Simulation summary

r2SCAN+rVV10 run on CsAlTe2 (space group I-42d, no. 122) finished: calculated least direct gap = 2.69 eV
hybrid DFT (HSE06) run on CaSn2Te3 (space group P4/mmm, no. 123) finished: calculated least direct gap = 0.47 eV, calculated band gap with spin-orbit coupling = 0.21 eV
hybrid DFT (HSE06) run on BaYCuTe2Se (space group Cmcm, no. 63) finished: calculated least direct gap = 1.73 eV, calculated band gap with spin-orbit coupling = 1.06 eV
HSE06+D3 run on NaMo2O4F5 (space group Ama2, no. 40) finished: calculated least direct gap = 5.42 eV, calculated band gap with spin-orbit coupling = 4.48 eV, density = 3.65 g/cm³, energy above competing phases = 25 meV/atom
hybrid DFT (HSE06) run on ScGeH3CO3 (space group R-3, no. 148) finished: calculated least direct gap = 6.00 eV
hybrid DFT (HSE06) run on Li5SbTe (space group P4/mmm, no. 123) finished: calculated least direct gap = 2.09 eV, calculated band gap with spin-orbit coupling = 1.15 eV
hybrid DFT (HSE06) run on CsBiTe2 (space group P6_3/mmc, no. 194) finished: calculated least direct gap = 1.90 eV, calculated band gap with spin-orbit coupling = 0.87 eV
hybrid DFT (HSE06) run on KPdSe (space group P2_1/c, no. 14) finished: calculated least direct gap = 1.01 eV, calculated band gap with spin-orbit coupling = 0.74 eV
DFT (r2SCAN) run on Sr4YBiSe4 (space group I4/m, no. 87) finished: calculated least direct gap = 1.42 eV
hybrid DFT (HSE06) run on TiSi2N4 (space group P-3m1) finished: calculated least direct gap = 2.73 eV
DFT (r2SCAN) run on Ta2Co2AlSb (space group I-42d, no. 122) finished: calculated least direct gap = 1.12 eV
hybrid DFT (HSE06) run on Li4Sr3Si2N6 (space group C2/m, no. 12) finished: calculated least direct gap = 3.35 eV, calculated band gap with spin-orbit coupling = 3.10 eV
hybrid DFT (HSE06) run on LiCaN (space group Pnma) finished: calculated least direct gap = 2.42 eV
hybrid DFT (HSE06) run on ErCuO2 (space group R-3m, no. 166) (remark: 4f levels left out) finished: calculated least direct gap = 4.05 eV, calculated band gap with spin-orbit coupling = 3.93 eV
hybrid DFT (HSE06) run on Ra8SnO6 (space group I4/mmm, no. 139) finished: calculated least direct gap = 0.64 eV
hybrid DFT (HSE06) run on Pb3Mg2Nb4O18 (space group P21) finished: calculated least direct gap = 1.01 eV, calculated band gap with spin-orbit coupling = 1.04 eV